DFT-r2SCAN run on C40 niobium disilicide [P6₂22], Al at infinite dilution finished: heat of solution of Al on Nb's site = 1.78 eV, heat of solution of Al on Nb's site at saturation = 1.88 eV, change of volume by one atom of Al on Nb's site = -0.6 Å³, binding energy of Al on Nb's site with a vacancy = 0.67 eV